| crystal | symmetry | case | theory | remark | result |
|---|---|---|---|---|---|
| In2Sb2S3Te3 | Pm | - | SevenNet-0 (machine-learned potential) | doubtful: it includes the strain energy of another functional's geometry | energy of formation -0.3 eV per atom |
| Al5Co6Ti | Cmmm, no. 65 | V_Co⁰ (next to 6 Al and 2 Ti), 36-atom supercell | r²SCAN | - | density of states within about 0.4 eV of the Fermi level 0.479 states/eV per atom |
| Cu2PtFe | I-4m2, no. 119 | - | r²SCAN | - | density of states within about 0.4 eV of the Fermi level 0.558 states/eV per atom; spin polarisation near the Fermi level -55.75 %; largest spin moment on one atom 3.341 μB |
| RuNiAl12 | Amm2 | neutral Al vacancy (next to 9 Al, 1 Ni and 1 Ru), 28-atom cell, from the pure elements | HSE06 | doubtful: it includes the strain energy of another functional's geometry | defect formation energy -0.3 eV |